| formula | symmetry | system | theory | remark | result |
|---|---|---|---|---|---|
| IrPt2Al2 | P-3m1 | at 5 GPa | DFT-r2SCAN | - | lowest Γ-point phonon frequency excluding acoustic modes (imaginary reported as negative) 128.3 cm-1 |
| MgMn2Au3 intermetallic | P4/mmm, no. 123 | - | r2SCAN+rVV10 | not the ground state | mean atomic volume 16.6 Å³ per atom |